optB86b-vdW gives the (1 0 0) tetragonal AlTaY surface (P4/nmm) (6.1 Å slab) a density of states within about 0.2 eV of the Fermi level of 1.415 states/eV per atom.
DFT (PBEsol) gives the (10-10) trigonal ScYSb2 surface (P-3m1) (14.5 Å slab) a density of states within about 0.2 eV of the Fermi level of 0.191 states/eV per atom.
HLE17 predicts that tetragonal Cu2HfSi2 (I4/mmm) has a density of states within about 0.2 eV of the Fermi level of 0.284 states/eV per atom.
HSE06 hybrid DFT predicts that the (11-20) hexagonal AlNbZrC surface (P-6m2) (7.9 Å slab) has a density of states within about 0.2 eV of the Fermi level of 0.414 states/eV per atom.
DFT-LDA gives the (11-20) hexagonal SnY2C surface (P6_3/mmc) (3.6 Å slab) (remark: doubtful) a density of states within about 0.2 eV of the Fermi level of 0.180 states/eV per atom.
r2SCAN meta-GGA gives a thin film exposing the (100) face of Pt7Rh3 (~14 Å thick ({110} of the parent cubic lattice), outermost Pt replaced by Pd) a density of states within about 0.2 eV of the Fermi level of 1.809 states/eV per atom.
HSE06 hybrid DFT gives the (1 0 0) orthorhombic IrMg2Ca surface (Cmcm) (10.6 Å slab) (remark: doubtful) a density of states within about 0.2 eV of the Fermi level of 0.427 states/eV per atom.
BEEF-vdW gives monoclinic Ga3La (C2/m) a density of states within about 0.2 eV of the Fermi level of 0.268 states/eV per atom.
r2SCAN meta-GGA predicts that Pt2NiSi4 (R-3m) has a density of states within about 0.2 eV of the Fermi level of 0.322 states/eV per atom.
DFT-LDA predicts that ScPd2Pb (Fm-3m) has a density of states within about 0.2 eV of the Fermi level of 0.503 states/eV per atom and a mean Fermi velocity of 5.290 10⁵ m/s.
HSE06 hybrid DFT predicts that the (11-20) trigonal GaCrTaC surface (P-3m1) (6.0 Å slab) has a density of states within about 0.2 eV of the Fermi level of 0.255 states/eV per atom, a spin polarisation near the Fermi level of 54.48 % and a largest spin moment on one atom of 2.900 μB.
r2SCAN meta-GGA predicts that monoclinic Ir2Fe (C2/m) (remark: not the ground state) has a density of states within about 0.2 eV of the Fermi level of 0.907 states/eV per atom, a spin polarisation near the Fermi level of 7.65 % and a largest spin moment on one atom of 3.174 μB.
HSE06 hybrid DFT predicts that the (0 1 0) orthorhombic CoTi surface (Pnma) (8.1 Å slab) has a density of states within about 0.2 eV of the Fermi level of 0.404 states/eV per atom.
HSE06 hybrid DFT predicts that the (110) surface of V2NbTa2C5 (I4/mmm) (6.5 Å film) has a density of states within about 0.2 eV of the Fermi level of 0.333 states/eV per atom.
TM predicts that the (1 0 0) tetragonal Au3BaSi surface (I4mm) (9.3 Å slab) has a density of states within about 0.2 eV of the Fermi level of 0.533 states/eV per atom.
DFT (PBEsol) predicts that the (1 1 0) tetragonal ZnLaCa surface (I4mm) (10.2 Å slab) has a density of states within about 0.2 eV of the Fermi level of 1.174 states/eV per atom.
vdW-DF3-opt2 predicts that trigonal NbLi2F6 (P-31m) has a density of states within about 0.2 eV of the Fermi level of 1.485 states/eV per atom.
DFT-LDA predicts that a two-dimensional crystal of hexagonal ZrSe2 (P-6m2) (thickness of 5 layers) has a density of states within about 0.2 eV of the Fermi level of 0.357 states/eV per atom.
HSE06 hybrid DFT predicts that the (001) surface of Pd3Ag2Sn (P2/m) (6.9 Å film) has a density of states within about 0.2 eV of the Fermi level of 0.242 states/eV per atom.
HSE06 hybrid DFT predicts that tetragonal CuRh4Zr5 (P4/mmm) has a density of states within about 0.2 eV of the Fermi level of 0.621 states/eV per atom.
DFT (PBEsol) gives the (1 1 0) tetragonal CoRh2Ru surface (P4/mmm) (3.7 Å slab) a density of states within about 0.2 eV of the Fermi level of 1.513 states/eV per atom, a spin polarisation near the Fermi level of -30.79 % and a largest spin moment on one atom of 1.900 μB.
DFT (PBEsol) gives the (1 1 0) tetragonal Al2CuNiRu surface (I4mm) (6.3 Å slab) a density of states within about 0.2 eV of the Fermi level of 0.584 states/eV per atom.
DFT-LDA gives a thin film exposing the (001) face of InZn3 (~8 Å thick, outermost In replaced by Al) a density of states within about 0.2 eV of the Fermi level of 0.347 states/eV per atom.
DFT (PBEsol) predicts that monoclinic Ni5CoRh4 (C2/m) has a density of states within about 0.2 eV of the Fermi level of 1.593 states/eV per atom, a spin polarisation near the Fermi level of -12.09 %, a shear modulus (Hill average) of 115.0 GPa, a Young's modulus (Hill average) of 297.9 GPa, a largest spin moment on one atom of 1.726 μB and a Poisson's ratio (Hill average) of 0.295.